DFT results

Within DFT (r2SCAN), the tetragonal tin selenide SnSe2(110) surface (No. 122) (8.9 Å film) is found to have a surface energy per unit area of 0.5 J/m^2.
The (110) surface of MnCoB4 (Pmm2) (7.1 Å film) was studied in DFT-PBEsol (remark: doubtful), where its mean nearest-neighbour distance equals 1.812 Å, its film thickness (nucleus to nucleus) equals 5.366 Å and its shortest nearest-neighbor distance equals 1.682 Å.
Within AM05, tetragonal magnesium carbide MgC2 (No. 139) (remark: doubtful: it includes the strain energy of another functional's geometry) is found to have a formation energy per atom of 0.5 eV/atom. Experimentally, MgC2 (P42/mnm) has a formation enthalpy of 20 kcal/mol (298 K).
Within PBE0+D4, P_S in trigonal ordered In0.5Ga0.5S0.25Se0.75 (No. 156) (1 in 4) (remark: doubtful) is found to have a total spin magnetic moment of the cell of 0.500 μ_B and a largest local magnetic moment (spin contribution) of 0.131 μ_B.
Within MACE-MPA-0 (machine-learned potential), cubic Zn-Pb compound ZnPb3 (No. 221) is found to have a θD from elastic constants of 98.43 K.
The (110) surface of VCo2Sn (Fm-3m) (4.2 Å film) was studied in DFT-PBEsol, where its surface energy per unit area equals 1.5 J/m^2.
Within DFT-PBEsol, the monoclinic TaAsP(100) surface (No. 12) (15.9 Å film) is found to have a surface energy per unit area of 1.8 J/m^2.
As_Si (site 5 of 9) in rhombohedral ordered Ge0.1Si0.9 (No. 160) (1 in 36) was studied in DFT (LDA) (remark: doubtful: it includes the strain energy of another functional's geometry), where its energy of substitution equals 0.4 eV.